DFT results

Q: What does r2SCAN meta-GGA give for a defect pair of an aluminum dopant on a hafnium site and a strontium dopant on a hafnium site in hafnium zirconate [Pc, #7] (polar orthorhombic phase, Hf and Zr in alternate (001) planes, charge -3, atom: Sr with 8 O at 2.34 to 3.06 Å, part of the defect)?
A: The ground-state q_Bader(Sr) is 1.58 e.

Task: estimate the r2SCAN+rVV10 result for one Sr atom on unsupported 1H-MoS2 monolayer with three S columns removed around a single ring (relaxed adsorption geometry).
Answer: Q_B(Sr) 1.53 e, Hirshfeld spin moment of Sr 0.00 Bohr magnetons, net spin magnetization 0.0 Bohr magnetons, shortest Sr–S interatomic distance 3.04 Å and shortest Sr–Mo interatomic distance 3.24 Å